DFT results

compound & case & functional & remark & relaxation volume (charge +2, Fermi level at the valence band top) [Å³] & relaxation volume (charge +2, Fermi level at the conduction band bottom) [Å³] & slope of the formation energy with tensile biaxial strain in the (001) plane (charge +2, Fermi level at the valence band top) [meV/%] & slope of the formation energy with tensile strain under uniaxial stress along [100] (charge +2, Fermi level at the valence band top) [meV/%] \\
\hline
baddeleyite-type hafnium oxide & N–Nb defect pair (N_i–Nb_Hf), in its lowest form at each charge & DD-r2SCAN & not checked against measurements & -1.2 & 1.3 & -26 & 70 \\